{"compound": "Sn3In3Y10", "space_group": "No. 189", "system": "bismuth replacing tin, 1 of 6 replaced", "method": "DFT-r2SCAN", "density of states within about 0.4 eV of the Fermi level [states/eV per atom]": 0.697}
{"compound": "Nb2Al3Pt3", "space_group": "Pmmn", "method": "BEEF-vdW", "density of states within about 0.4 eV of the Fermi level [states/eV per atom]": 0.684}
{"compound": "WMoS2Te2", "space_group": "P21/m", "method": "HSE06+D3(BJ)", "density of states within about 0.4 eV of the Fermi level [states/eV per atom]": 0.205}
{"compound": "Nb6CuPb", "space_group": "Pm-3", "method": "r2SCAN+SOC", "density of states within about 0.4 eV of the Fermi level [states/eV per atom]": 1.201}
{"compound": "Cu2PdHf2", "space_group": "No. 127", "system": "nickel replacing palladium, 1 of 6 replaced", "method": "DFT-PBEsol", "density of states within about 0.4 eV of the Fermi level [states/eV per atom]": 0.786}
{"compound": "IrLiF6", "space_group": "No. 148", "system": "magnesium replacing lithium, 1 of 4 replaced", "method": "DFT-r2SCAN", "remark": "doubtful: the run may have ended in a false, metastable or unconverged electronic or spin state", "density of states within about 0.4 eV of the Fermi level [states/eV per atom]": 0.336, "spin polarisation near the Fermi level [%]": -97.43}
{"compound": "1T-platinum(IV) selenide", "method": "DFT-HSE06", "density of states within about 0.4 eV of the Fermi level [states/eV per atom]": 0.198}
{"compound": "Ti2As", "space_group": "No. 157", "system": "niobium replacing titanium (12-fold site), 1 of 18 replaced", "method": "DFT-r2SCAN", "density of states within about 0.4 eV of the Fermi level [states/eV per atom]": 0.887}
{"compound": "Hf8C3N3S2", "space_group": "P-3m1", "system": "neutral N vacancy (site 1 of 2), 48-atom cell", "method": "DFT-PBEsol", "density of states within about 0.4 eV of the Fermi level [states/eV per atom]": 0.307}
{"compound": "iron monoaluminide", "space_group": "No. 221", "system": "platinum replacing iron, 25% Pt substitution", "method": "AM05", "density of states within about 0.4 eV of the Fermi level [states/eV per atom]": 0.860, "spin polarisation near the Fermi level [%]": -38.95, "net spin moment of the cell [μB]": 1.108, "largest spin moment on one atom [μB]": 0.408}
{"compound": "Pd14CrTe", "space_group": "No. 123", "system": "neutral antisite chromium on the palladium sublattice (site 4 of 5), 32-atom host supercell", "method": "DFT-HSE06", "density of states within about 0.4 eV of the Fermi level [states/eV per atom]": 0.659, "spin polarisation near the Fermi level [%]": 23.56, "net spin moment of the cell [μB]": 9.762, "largest spin moment on one atom [μB]": 3.626}
{"compound": "Ta5B2Si", "space_group": "No. 69", "system": "germanium replacing silicon, 1 of 4 replaced", "method": "r2SCAN+D3(BJ)-ATM+SOC", "density of states within about 0.4 eV of the Fermi level [states/eV per atom]": 0.314}
{"compound": "Ca4RhAg3", "space_group": "R-3m", "system": "neutral Ag vacancy (next to 3 Ag, 8 Ca and 3 Rh), 32-atom cell", "method": "DFT-r2SCAN", "density of states within about 0.4 eV of the Fermi level [states/eV per atom]": 0.488}
{"compound": "Al2Ti5N3", "space_group": "No. 166", "system": "zirconium replacing titanium (site 2 of 3), 1 of 20 replaced", "method": "r2SCAN+rVV10", "density of states within about 0.4 eV of the Fermi level [states/eV per atom]": 0.434}
{"compound": "Nb2ZrHf2S10", "space_group": "No. 156", "system": "tantalum replacing niobium (site 1 of 2), 1 of 6 replaced", "method": "r2SCAN+D3(BJ)", "density of states within about 0.4 eV of the Fermi level [states/eV per atom]": 0.305}
{"compound": "InAuPdY", "space_group": "No. 216", "system": "neutral antisite yttrium on the indium sublattice, 32-atom host supercell", "method": "r2SCAN+SOC", "density of states within about 0.4 eV of the Fermi level [states/eV per atom]": 0.447}
{"compound": "Ni9CoZr2", "space_group": "No. 123", "system": "neutral missing zirconium atom, 48-atom host supercell", "method": "BEEF-vdW", "density of states within about 0.4 eV of the Fermi level [states/eV per atom]": 0.933, "spin polarisation near the Fermi level [%]": -52.38, "largest spin moment on one atom [μB]": 1.971}
{"compound": "NiRu2B2", "space_group": "No. 127", "method": "r2SCAN+SOC", "density of states within about 0.4 eV of the Fermi level [states/eV per atom]": 0.622}
{"compound": "Al5Ni4Ru", "space_group": "No. 83", "system": "neutral missing aluminum atom (14-fold site), 30-atom host supercell", "method": "DFT-r2SCAN", "density of states within about 0.4 eV of the Fermi level [states/eV per atom]": 0.461}
{"compound": "GaNb3C2", "space_group": "No. 194", "method": "optB88-vdW", "density of states within about 0.4 eV of the Fermi level [states/eV per atom]": 0.317}
{"compound": "In2BaSb", "space_group": "No. 99", "method": "DFT-PBEsol", "density of states within about 0.4 eV of the Fermi level [states/eV per atom]": 0.300}
{"compound": "Pt3SSe3Te2", "space_group": "No. 8", "system": "neutral antisite tellurium on the selenium sublattice (site 1 of 3), 27-atom host supercell", "method": "r2SCAN+D3(BJ)-ATM", "density of states within about 0.4 eV of the Fermi level [states/eV per atom]": 0.232}
{"compound": "Tl5Te3", "space_group": "No. 140", "method": "DFT-PBEsol", "density of states within about 0.4 eV of the Fermi level [states/eV per atom]": 0.388}
{"compound": "Ge5Te6", "space_group": "No. 12", "method": "DFT-HSE06", "density of states within about 0.4 eV of the Fermi level [states/eV per atom]": 0.389}